First-principles data

- bare W(110), bis(ethylcyclopentadienyl)ruthenium adsorbed on a full inhibitor layer of aniline (bound by aniline → C6H6N* + ½ H2; 2.0 per nm²), 1.48 nm² cell: transition-state theory on rev-vdW-DF2//r²SCAN+rVV10 (remark: not checked against measurements; with estimated vibrations) Arrhenius activation energy of molecular desorption (250 °C) 0.84 eV, log10 of the rate constant of molecular desorption in s⁻¹ (150 °C) 8.2, log10 of the rate constant of molecular desorption in s⁻¹ (250 °C) 10.2, log10 of the rate constant of molecular desorption in s⁻¹ (350 °C) 11.4
- β-Si₃N₄(0001) with mixed OH/NH termination (6.0 and 6.0 groups per nm², respectively), bis(tert-butylimido)bis(dimethylamido)molybdenum adsorbed, supercell area of 1.50 nm²: transition-state theory on optB88-vdW//r²SCAN+rVV10 (remark: not checked against measurements; the slab has a lower form) Arrhenius activation energy of molecular desorption (250 °C) 1.23 eV, log10 of the rate constant of molecular desorption in s⁻¹ (150 °C) 5.6, log10 of the rate constant of molecular desorption in s⁻¹ (250 °C) 8.4, log10 of the rate constant of molecular desorption in s⁻¹ (350 °C) 10.3, log10 of the rate constant of molecular desorption in s⁻¹ (450 °C) 11.7
- a-HfO₂ (6.7 OH/nm²), benzotriazole adsorbed, supercell area of 1.19 nm²: transition-state theory on optB88-vdW//r²SCAN+rVV10 (remark: not checked against measurements; one patch of a glass that a learned potential made) Arrhenius activation energy of molecular desorption (250 °C) 1.50 eV, log10 of the rate constant of molecular desorption in s⁻¹ (150 °C) 0.5, log10 of the rate constant of molecular desorption in s⁻¹ (250 °C) 4.0, log10 of the rate constant of molecular desorption in s⁻¹ (350 °C) 6.3, log10 of the rate constant of molecular desorption in s⁻¹ (450 °C) 8.0
- a-SiO₂ (4.1 OH/nm²), MoCl5 adsorbed on a full inhibitor layer of pivalic acid (bound by tBuCOOH + OH* → C5H9O2* + H2O; 2.8 per nm²), less one molecule per cell,, supercell area of 1.45 nm²: transition-state theory on HSE06-D3(BJ)//r²SCAN+rVV10 (remark: not checked against measurements; one patch of a glass that a learned potential made; the slab has a lower form; with estimated vibrations) Arrhenius activation energy of molecular desorption (400 °C) 1.10 eV, log10 of the rate constant of molecular desorption in s⁻¹ (250 °C) 6.8, log10 of the rate constant of molecular desorption in s⁻¹ (400 °C) 9.2, log10 of the rate constant of molecular desorption in s⁻¹ (550 °C) 10.7
- clean Ru(0001), Hf(NO3)4 adsorbed on a full inhibitor layer of (dimethylamino)trimethylsilane (bound by SiMe3(NMe2) → SiC5H14N* + ½ H2; 1.9 per nm²), less one molecule per cell,, supercell area of 1.57 nm²: transition-state theory on optB88-vdW//r²SCAN+rVV10 (remark: not checked against measurements; with estimated vibrations) Arrhenius activation energy of molecular desorption (250 °C) 2.54 eV, log10 of the rate constant of molecular desorption in s⁻¹ (150 °C) -11.4, log10 of the rate constant of molecular desorption in s⁻¹ (250 °C) -5.6, log10 of the rate constant of molecular desorption in s⁻¹ (350 °C) -1.7
- clean Cu(111), (cyclopentadienyl)tris(dimethylamido)hafnium adsorbed on a full inhibitor layer of hexafluoroacetylacetone (enol) (bound by Hhfac → C5HO2F6* + ½ H2; 2.7 per nm²), less one molecule per cell,, supercell area of 1.48 nm²: transition-state theory on r²SCAN+rVV10 (remark: not checked against measurements; the inhibitors move aside, over an unknown barrier; with estimated vibrations) Arrhenius activation energy of molecular desorption (250 °C) 1.13 eV, log10 of the prefactor of molecular desorption in s⁻¹ (250 °C) 19.1, log10 of the rate constant of molecular desorption in s⁻¹ (150 °C) 5.6, log10 of the rate constant of molecular desorption in s⁻¹ (250 °C) 8.2, log10 of the rate constant of molecular desorption in s⁻¹ (350 °C) 10.0
- clean Mo(110), tricarbonyl(cycloheptatriene)molybdenum adsorbed on a full inhibitor layer of acetylacetone (enol) (bound by Hacac → C5H7O2* + ½ H2; 3.3 per nm²), supercell area of 1.54 nm²: transition-state theory on optB88-vdW//r²SCAN+rVV10 (remark: not checked against measurements; with estimated vibrations) Arrhenius activation energy of molecular desorption (250 °C) 0.70 eV, log10 of the rate constant of molecular desorption in s⁻¹ (150 °C) 9.6, log10 of the rate constant of molecular desorption in s⁻¹ (250 °C) 11.2, log10 of the rate constant of molecular desorption in s⁻¹ (350 °C) 12.3
- bare TiN(100), bis(ethylcyclopentadienyl)ruthenium adsorbed on a full inhibitor layer of isopropanol (bound by iPrOH → C3H7O* + ½ H2; 5.0 per nm²), less one molecule per cell,, 1.78 nm² cell: transition-state theory on r²SCAN+rVV10 (remark: not checked against measurements; with estimated vibrations) Arrhenius activation energy of molecular desorption (250 °C) 0.57 eV, log10 of the prefactor of molecular desorption in s⁻¹ (250 °C) 18.2, log10 of the rate constant of molecular desorption in s⁻¹ (150 °C) 11.4, log10 of the rate constant of molecular desorption in s⁻¹ (250 °C) 12.7
- amorphous TiO2 with 4.1 OH per nm², MoCl5 adsorbed on a full inhibitor layer of 3-hexyne (bound by hexyne + H* → C6H11*; 2.7 per nm²), 1.46 nm² cell: transition-state theory on r²SCAN+rVV10 (remark: not checked against measurements; one patch of a glass that a learned potential made; with estimated vibrations) Arrhenius activation energy of molecular desorption (400 °C) 0.90 eV, log10 of the prefactor of molecular desorption in s⁻¹ (400 °C) 18.6, log10 of the rate constant of molecular desorption in s⁻¹ (250 °C) 9.9, log10 of the rate constant of molecular desorption in s⁻¹ (400 °C) 11.8, log10 of the rate constant of molecular desorption in s⁻¹ (550 °C) 13.1